We ran HSE12s on a nanosheet of BrINbSe2 (space group P-1, #2) (thickness 1 layer) and found that its calculated smallest direct gap is 2.084 eV and its hole mass (harmonic mean over directions) is 1.241 m_e.

When As3HfNi4PTiZr (space group Pm, #6) is calculated with DFT (r2SCAN), the energy of mixing from HfZrTiNi4As4 and HfZrTiNi4P4 in the Pm structure is 4.204 meV/atom.

When a tin atom occupying an indium lattice site in InPb3Zr5 (space group P6_3/mcm, #193) (1-in-4 replacement) is calculated with DFT (r2SCAN), the density of states within about 0.4 eV of the Fermi level is 0.612 states/eV per atom.

When Bi2Hg13Se9Te6 (space group P1, #1) (far configuration) is calculated with DFT-PBEsol (remark: doubtful), the interaction energy of the pair (negative for attraction) is 0.093 eV.

When FeMn2Ni (space group I-4m2, #119) is calculated with DFT (r2SCAN), the density of states within about 0.4 eV of the Fermi level is 0.864 states/eV per atom and the spin polarisation near the Fermi level is -59.06 %.

When MgRh3V2(101) (space group P4/mmm, #123) (10.9 Å thick film) is calculated with DFT (r2SCAN), the surface energy is 2.06 J/m².

We ran r²SCAN+SOC on a neutral Ag vacancy in a sheet of AgBrCl (36-atom cell) and found that its density of states within about 0.4 eV of the Fermi level is 0.695 states/eV per atom.

When ZrMoN (space group P4/nmm) is calculated with DFT (r2SCAN), the volume is 13.5 Å³ per atom.